DFT results

bare Si(001) slab with the (2×1) reconstruction, band of the wag of H bonded to two Si (mixed with the rock of SiH2 bonded to Ge and Si; wag of SiH2 bonded to Si; one mode per cell) at the reacting site after the step Si2H6(g) → Si2H5* + H* (at the two atoms of one dimer (bare Si and bare Ge)), simulation cell of 2.4 nm²; rev-vdW-DF2 (remark: not checked against measurements; the product may have lower forms); out-of-plane IR intensity per cell: 2.1 km/mol